At the PBEsol level, a (11-20) slab of rhombohedral Bi2Cs5Cu [R-3m] (9.7 Å thick layer) (remark: doubtful: the gap is so narrow that the bands may be crossed or inverted) shows a theoretical E_g (direct) of 0.171 eV.
According to HISS, Mg2GeSiN4 [Pmn21] has a theoretical E_g (direct) of 4.950 eV.
At the HSE06 level, YAgSe2 [P212121] shows a theoretical E_g (direct) of 2.096 eV.
In the lab, bulk ZnSe (zincblende, F-43m) shows a band gap of 2.67 eV. At the HSE06 level, the (11-20) surface of ZnSe [R3m] (9.9 Å film) shows a theoretical E_g (direct) of 2.930 eV.
According to r²SCAN, a (010) film of MgCdHgS3 (about 8 Å thick ({100} on the underlying tetragonal axes)) has a theoretical E_g (direct) of 1.853 eV.
At the LDA level, a 2D slab of monoclinic IrPS3Se [C2/m] (1 monolayer) shows a theoretical E_g (direct) of 1.468 eV.
According to HSE06+D3, a 2D slab of monoclinic HfSe4Te [C2/m] (1 monolayer) has a theoretical E_g (direct) of 1.499 eV.
According to HSE06, a (010) slab of monoclinic CdCu2In2Se5 [Cm] (4.1 Å thick layer) has a theoretical E_g (direct) of 1.812 eV.
At the HSEsol level, a (11-20) slab of trigonal As2Li3Y [P-3m1] (12.6 Å thick layer) shows a theoretical E_g (direct) of 1.703 eV.
According to HSE06, a (111) slab of cubic lithium hexahydridoplatinate(IV) [Fm-3m] (3.8 Å thick layer) has a theoretical E_g (direct) of 5.598 eV.
In the lab, CdTe (F-43m) shows a band gap of 1.5 eV (bulk). At the HSE06 level, tetragonal cadmium(II) telluride [P42/mnm] shows a theoretical E_g (direct) of 1.639 eV.
At the MS1 level, the (010) surface of SrScCuTe3 [P21/m] (4.2 Å film) shows a theoretical E_g (direct) of 2.119 eV.
Experiment gives bulk BaTiO3 (P4mm) a smallest direct gap of 3.05 eV (298 K, optical absorption). According to HSE06, a (001) slab of monoclinic barium titanium oxide [C2/m] (6.0 Å thick layer) has a theoretical E_g (direct) of 5.029 eV.
According to PBEsol, the (11-20) surface of Rb2O [R-3m] (8.3 Å film) has a theoretical E_g (direct) of 0.516 eV.
According to HSE06+D3, a sheet of Sc2BiSbTe6 [Cm] (2 layers) has a theoretical E_g (direct) of 1.486 eV.
Measurements on LiYF4 (I41/a) find a band gap of 10.0 eV (scheelite). At the BEEF-vdW level, scheelite lithium yttrium fluoride shows a theoretical E_g (direct) of 8.401 eV.
At the HSE06 level, orthorhombic F6HgPb2 [Immm] shows a theoretical E_g (direct) of 4.444 eV.
According to HSE06, ScSeS [C2/m] has a theoretical E_g (direct) of 1.817 eV.
According to HSE06, tetragonal Ga2GeMgN4 [I-42m] has a theoretical E_g (direct) of 3.429 eV.
At the HSE12s level, a (100) slab of orthorhombic caesium calcium bromide [Cmcm] (4.3 Å thick layer) shows a theoretical E_g (direct) of 5.431 eV.
Experimentally, bulk Sc2S3 (Fddd) has a band gap of 2.8 eV. According to evGW0@r2SCAN, a sheet of Sc2S3 [P-3m1] (1 layer) has a theoretical E_g (direct) of 4.939 eV.
Measurements on Bi2Te3 (R-3m) find a smallest direct gap of 0.18 eV. At the rVV10 level, orthorhombic bismuth(III) telluride [Pnma] shows a theoretical E_g (direct) of 0.367 eV.
At the r²SCAN level, tetragonal AsGaIn2P2 [I-4m2] shows a theoretical E_g (direct) of 0.846 eV.
According to LDA, orthorhombic MoSSe [Pnnm] has a theoretical E_g (direct) of 1.311 eV.